Calculated properties

We ran rev-vdW-DF2 on decomposition of adsorbed Ru(C$_2$H$_5$)(CO)$_2$ to adsorbed Ru(CO)$_2$ and adsorbed C$_2$H$_5$ on the Ru(0001) surface and found that its d(Ru–C) at the transition state for the bond being cleaved is 3.46 Å, its magnitude of the TS imaginary frequency with the slab atoms held fixed is 68 cm^-1, its q$_{ads}$(TS), net Bader charge is -0.48 e and its ΔE$_{ZPE}$‡ for the forward reaction is -0.06 eV.